We ran r²SCAN on Pt diffusion along the coincidence interface of Ru(0001) with Ti-terminated TiN(111) (matched at 16:13 surface cells, rotated by 13.9°, TiN strained by 0.3% and 0.3%) (remark: this method missed its lab check; an idealized interface) and found that its excess energy of Pt on a substitutional site over the most favorable Pt configuration there is 0.00 eV and its ΔE(Pt_Ru–V_Ru) vs. the lowest-energy Pt configuration there is 1.60 eV.